Calculated properties

Compound, System, Method, Remark, Relative site energy versus the average O site (q = +2) [eV]
O vacancy in a-InGaZnO4 (quench rate 3 K/ps), averaged over the O sites of 1 Ga + 2 Zn type, DFT (r2SCAN), a learned potential made the glass; not checked against measurements, 0.15